First-principles data

- single H2O inserted into amorphous In-Ga-Zn oxide (1:3:6 cation ratio) as an intact molecule or an OH pair, at a site beside a void where it rests at charge 0 as two hydroxyls, with O bonded to Zn at 1.93 Å, Zn at 1.93 Å, and O bonded to Ga at 1.86 Å, Zn at 1.92 Å, Fermi level at the conduction band minimum, against water vapour: HISS (remark: a learned potential made the glass; not checked against measurements, and a related check on crystals missed; without dispersion; one site in one model; includes a lasting rearrangement of the glass) formation energy of the defect in the 0 charge state -2.01 eV
- dissociative (e,2e) reaction of gas-phase SiFClBr leading to neutral SiFCl and the Br⁺ ion: B2GP-PLYP-D3(BJ)//ωB97X-D3(BJ) (remark: not checked against measurements) thermochemical threshold at 0 K 13.74 eV
- Pd₃S in Cmcm, r2SCAN-relaxed structure, b < c < a: r2SCAN + Boltzmann transport with a constant mean free path (remark: not checked against measurements) transverse orbital magnetoresistance Δρ/ρ at Bλ = 100 T nm (averaged over three axes) 3.9 %, transverse orbital magnetoresistance Δρ/ρ at Bλ = 1000 T nm (averaged over three axes) 68 %, longitudinal orbital MR (three-axis average, field × mean free path = 100 T nm) 1.8 %, longitudinal orbital MR (three-axis average, field × mean free path = 1000 T nm) 29 %
- wurtzite ZnO with S on 2.08% of the anion sites, stress-free, Zn48O47S cell: LDA (remark: not checked against measurements) unit-cell edge length a 3.198 Å, cell length c 5.173 Å
- HfAl₂O₅ glass, reaction Hf-O + H2O → Hf-OH + H-O of one molecule with one Hf-O bond, at one 3.89 Å bond picked for a low transition state and for a low product, with the attacked Hf bonded to 6 O, and the leaving O to 1 Al and 2 Hf at angles of 64°, 67° and 134° to the bond: r2SCAN on r2SCAN+rVV10 geometries (remark: not checked against measurements; a learned potential made the glass; other bonds change too; the search is unsure in glasses with a metal; counted from a lower form of the glass) energy of the unreacted molecule adjacent to the bond vs. the isolated molecule and guest-free glass -0.91 eV
- interstitial O in a non-crystalline In-Ga-Zn mixed oxide (In:Ga:Zn = 3:1:1 by moles of metal), peroxide configuration when the defect charge is 0, one O coordinated by Ga (2.08 Å) and In (2.11 Å), the other by three In (2.18, 2.24, 2.43 Å): r²SCAN (remark: a learned potential made the glass; not checked against measurements, and a related check on crystals missed; a single hole may be bound too weakly; one site in one model; a lower form of another sort isn't counted) effective correlation energy U -0.23 eV
- V_O–2H complex near the interface of a-Al₂O₃ on a-InGa₃Zn₂O₈, 2.6 angstroms inside the InGa₃Zn₂O₈ (amorphous) from interface 1: HSE (remark: one site in one model; includes a wider rearrangement of the stack; a lower structure may be missing; the passivant doesn't stay bonded at the defect; an unsure charge correction; its depth differs with its charge; not checked against measurements) energy change on passivation, atoms exchanged with H₂ molecules, Fermi level at midgap of amorphous InGa₃Zn₂O₈ (negative if exothermic) -3.36 eV
- stack of α-In2Se3 (fourfold side down), α-In2Se3 (fourfold side down) and α-In2Se3 (fourfold side up) (bottom to top) in AbBcA CaAbC BaCcB stacking, site letters run upward through the stack, cations lowercase and anions uppercase: r2SCAN+rVV10 (remark: not checked against measurements; rough, as the gap is nearly or fully closed) interplanar spacing across the van der Waals gap between layers 1 and 2 from the bottom 3.139 Å, interplanar spacing across the van der Waals gap between layers 2 and 3 from the bottom 3.061 Å
- hydrogenated amorphous silicon carbonitride (SiCN:H) with 39% H (modelled as Si36N22C28H54), reaction Si-CH3 + H2S → Si-SH + CH4 of one molecule with one Si-CH3 bond, at one 1.85 Å bond picked as typical, with the attacked Si bonded to 1 H, 2 N and 1 C, and the leaving C to 3 H and 1 Si at angles of 110°, 111° and 111° to the bond: rev-vdW-DF2 on r2SCAN+rVV10 geometries (remark: the same calculation in r2SCAN+rVV10 missed its lab check on reaction energies; the glass is a bond-switching model) E_products − E_reactants (free molecule and empty glass as reactants, byproduct removed to the gas phase) -0.83 eV
- reaction MoO2I2(g) + CH3OH(g) → Mo(s) + HCHO(g) + O2(g) + 2 HI(g): RPBE//rev-vdW-DF2 (remark: this method missed its lab check, putting depositions too far uphill) reaction energy from total electronic energies 6.63 eV, Gibbs free energy of reaction at 200 °C and 1 bar partial pressure of each gas 5.06 eV, Gibbs free energy of reaction at 300 °C and 1 bar partial pressure of each gas 4.80 eV, Gibbs free energy of reaction at 400 °C and 1 bar partial pressure of each gas 4.54 eV
- a free-standing (110) film of 8 cation layers cut from monoclinic (P21/c) Hf0.5Zr0.5O2, Hf and Zr in alternate planes, at +1.5% biaxial strain, bare: HSE06 on r2SCAN+rVV10 geometries (remark: this method missed its lab check; the k-mesh can miss a band edge) bulk-referenced ionization potential on the side with the higher vacuum level 6.76 eV, ionisation energy I from bulk Ev at the face with lower E_vac 6.74 eV
- m-Hf₀.₅Zr₀.₅O₂ (space group P21/c) with substitutional La at 6.25% and Al at 6.25% of cation sites plus charge-compensating vacancies at 3.12% of O sites, zero pressure, one Hf₁₄Zr₁₄La₂Al₂O₆₂ SQS: r²SCAN (remark: not checked against measurements) ε∞ (mean) 4.57
- reaction Ti(CH3NCH2)(N(CH3)2)2(Cp)* → Ti(N(CH3)2)2(Cp)* + CH3NCH2* on Al-terminated Al3Ti(110): optB88-vdW//rev-vdW-DF2 (remark: the same calculation in rev-vdW-DF2 missed its lab check) activation energy (Ea) relative to the adsorbed reactant state 0.54 eV
- N2 adsorbed on Si-terminated C49-TiSi2(021) (axes a < c < b): r2SCAN+rVV10//rev-vdW-DF2 (remark: the same calculation in rev-vdW-DF2 missed its lab check) energy of adsorption (negative = exothermic) -0.36 eV, energy of formation from NH₃(g) and H₂(g) 1.62 eV
- an isolated pair of neutral Mn and Tl atoms, lowest electronic state found, classical scattering by the repulsive part of the potential, by centre-of-mass energy: scalar-relativistic MP2 (remark: not checked against measurements) diffusion cross section at 100 eV 4.82 Å², diffusion cross section at 300 eV 2.96 Å²
- free pair of neutral nickel and gold atoms, lowest electronic state found, relative to the separated-atom limit: scalar-relativistic LDA (remark: not checked against measurements) potential energy of interaction with the atoms 0.8 Å apart 441.8 eV, potential energy of interaction with the atoms 0.9 Å apart 264.0 eV, potential energy of interaction with the atoms 1 Å apart 161.9 eV, potential energy of interaction with the atoms 1.1 Å apart 100.5 eV, potential energy of interaction with the atoms 1.2 Å apart 62.40 eV, potential energy of interaction with the atoms 1.3 Å apart 38.30 eV